{"formula": "gas-phase dissociation WCp → W + Cp", "xc": "PBE0-D3(BJ)//ωB97X-D3(BJ)", "remark": "not checked against measurements; a ground state's spin is unsure; a structure keeps a stray imaginary mode", "bond dissociation energy D_0 [eV]": 3.31}
{"formula": "MoOCl + H channel of gas-phase Mo(O)HCl dissociation", "xc": "CCSD(T)//ωB97X-D3(BJ)", "remark": "not checked against measurements; some of this molecule's thresholds have a large triples correction", "bond dissociation energy D_0 [eV]": 2.90}
{"formula": "gas-phase dissociation GaMe2(AsH3) → GaMe(AsH3) + CH3", "xc": "ωB97M-V//ωB97X-D3(BJ)", "remark": "not checked against measurements", "bond dissociation energy D_0 [eV]": 1.44}
{"formula": "gas-phase dissociation ZnEt2(NCMe) → ZnEt2 + MeCN", "case": "NCMe: acetonitrile", "xc": "ωB97M-V//ωB97X-D3(BJ)", "remark": "not checked against measurements", "bond dissociation energy D_0 [eV]": 0.22}
{"formula": "the gas-phase dissociation CoOBr2 → CoBr2 + O", "xc": "B2GP-PLYP-D3(BJ)//ωB97X-D3(BJ)", "remark": "not checked against measurements", "bond dissociation energy D_0 [eV]": 1.14}
{"formula": "YBr + O channel of gas-phase YOBr dissociation", "xc": "PBE0-D3(BJ)//ωB97X-D3(BJ)", "remark": "not checked against measurements", "bond dissociation energy D_0 [eV]": 6.76}
{"formula": "the gas-phase dissociation GeCl3(OtBu) → GeCl3 + OtBu", "xc": "B2GP-PLYP-D3(BJ)//ωB97X-D3(BJ)", "remark": "not checked against measurements", "bond dissociation energy D_0 [eV]": 3.82}
{"formula": "gas-phase dissociation SiH3CH2SiH2Me → SiH3CH2SiHCH3 + H", "case": "parent molecule: 1,3-disilabutane", "xc": "B2GP-PLYP-D3(BJ)//ωB97X-D3(BJ)", "remark": "not checked against measurements", "bond dissociation energy D_0 [eV]": 3.84}
{"formula": "the gas-phase dissociation ReO3(NH2) → ReO2(NH2) + O", "xc": "r²SCAN-D4//ωB97X-D3(BJ)", "remark": "not checked against measurements", "bond dissociation energy D_0 [eV]": 6.27}
{"formula": "gas-phase dissociation Zr(CH2tBu)Cl3 → Zr(CH2tBu)Cl2 + Cl", "xc": "PBE0-D3(BJ)//ωB97X-D3(BJ)", "remark": "not checked against measurements", "bond dissociation energy D_0 [eV]": 5.08}
{"formula": "gas-phase dissociation SiMe(NH2) → SiMe + NH2", "xc": "PBE0-D3(BJ)//ωB97X-D3(BJ)", "remark": "not checked against measurements", "bond dissociation energy D_0 [eV]": 4.39}
{"formula": "the gas-phase dissociation Ir(OH)2 → Ir(OH) + OH", "xc": "CCSD(T)//ωB97X-D3(BJ)", "remark": "not checked against measurements; a ground state's spin is unsure", "bond dissociation energy D_0 [eV]": 4.01}